DFT results

At the DFT (LDA) level, HfZrTiSiO8 (P2) (+1% biaxial strain in the (100) plane) shows a strain energy Es of 1.637 meV/atom and an average of the two in-plane principal stresses (tension taken as positive) of 2.269 GPa.